DFT results

1. InGa₃PAs₃ (P3m1): r²SCAN (remark: without LO-TO splitting) top optical phonon 337 cm-1
2. Ta₆TiVCo₄ (Amm2): GGA-PBEsol bulk modulus 226 GPa